DFT results

When MgIr2Zn3Si2 [P3m1] is calculated with r²SCAN, the theoretical E$_{gap}$ is 0.00 eV. We ran HSE on RbFr$_{2}$AsCl$_{6}$ [No. 225] and found that its theoretical E$_{gap}$ is 4.29 eV.